Simulation summary

CHGNet 0.3.0 (machine-learned potential) predicts that B20-type MnGe (remark: without LO-TO splitting) has a top zone-centre optical mode of 187 cm⁻¹. LDA gives Zr3SeS2 (space group R32) a volume of 17.7 Å³ per atom. r2SCAN+D3(BJ)-ATM gives KCuSe (space group Cmcm) (at the lattice parameters of KCuS) a theoretical band-gap energy of 1.65 eV. MACE-MPA-0 (machine-learned potential) gives Hf3TiPd2 (space group P4mm) (-2.4% biaxial strain in the (001) plane) a softest optical mode frequency at q = 0 (negative if unstable) of 58.93 cm⁻¹.